Calculated properties

1. K2SiF6 (111) [Fm-3m] deposited on K2SO4 (100) [Pnma]: r2SCAN+rVV10 interfacial work of separation 0.429 J/m², shortest distance across the interface 2.47 Å, potential step due to the interface dipole 0.138 eV
2. ScB2 (10-11) [P6/mmm] deposited on LaSn3 (100) [Pm-3m]: r2SCAN+rVV10 interfacial work of separation 1.96 J/m², shortest distance across the interface 2.37 Å, contact potential difference Φ(ScB2) − Φ(LaSn3) -0.744 eV
3. TiB (101) [Pnma] contact to Li3Sb (111) [Fm-3m]: r2SCAN+rVV10 with HSE06 band edges (remark: this method failed a lab check: a barrier's change between two metals on one substrate) φBn 0.309 eV, φBp 0.719 eV
4. Th (100) [Fm-3m] deposited on BaTiO3 (100) [Amm2]: r2SCAN+rVV10 shortest distance across the interface 2.39 Å, potential step due to the interface dipole -0.794 eV
5. CuAlO2 (11-20) [P63/mmc]/MnTiO3 (01-12) [R-3] heterostructure: r2SCAN+rVV10 with HSE06 band edges valence band offset ΔEv (positive if lower in MnTiO3) 0.431 eV, conduction band offset ΔEc (positive if lower in MnTiO3) 0.578 eV
6. ZnS0.25Te0.75/MgS on Zn0.9375Cd0.0625Se(110): HSE06+SOC conduction band offset ΔEc (positive if lower in ZnS0.25Te0.75) -0.00291 eV, valence band offset ΔEv (positive if lower in MgS) 2.56 eV, theoretical bandgap of ZnS0.25Te0.75 1.93 eV, theoretical bandgap of MgS 4.48 eV
7. CuAl (11-2) [C2/m] deposited on CaO (100) [Fm-3m]: r2SCAN+rVV10 (remark: this method failed a lab check: work of separation) interfacial work of separation 1.11 J/m²
8. Fm-3m NaCl(100) on I-42m Cu2HgGeS4(001): r2SCAN+rVV10 interfacial work of separation 0.360 J/m², shortest distance across the interface 2.63 Å, potential step due to the interface dipole -0.559 eV
9. Fm-3m Ar(111) on Fm-3m Li2O(111): r2SCAN+rVV10 interfacial work of separation 0.126 J/m², shortest distance across the interface 2.93 Å, potential step due to the interface dipole -0.193 eV
10. Ca3Ti2O7 (100) [Cmc21]/InGaP2 (001) [P-4m2] [zincblende (100)] heterostructure: r2SCAN+rVV10 with HSE06 band edges valence band offset ΔEv (positive if lower in InGaP2) -2.68 eV, conduction band offset ΔEc (positive if lower in InGaP2) -0.426 eV
11. Co2FeAl (100) [Fm-3m] deposited on NaBr (100) [Fm-3m]: r2SCAN+rVV10 (remark: this method failed a lab check: work of separation) interfacial work of separation 0.738 J/m²
12. junction between β-Ga1.75Al0.25O3 and β-Ga0.75Al1.25O3, coherently strained to (−201)-oriented β-AlGaO3: a dielectric-dependent hybrid+SOC conduction band offset ΔEc (positive if lower in β-Ga1.75Al0.25O3) 0.904 eV, theoretical bandgap of β-Ga1.75Al0.25O3 5.46 eV, theoretical bandgap of β-Ga0.75Al1.25O3 6.65 eV